DFT results

We ran RPBE on BaCaZr2O6 (barium calcium zirconium oxide) [Imm2] (remark: doubtful: it includes the strain energy of another functional's geometry) and found that its formation energy is -3.19 eV per atom. We ran DFT (PBEsol) on Ce2TiO6 (cerium titanium oxide) [P-3m1] and found that its volume is 11.8 Å³ per atom.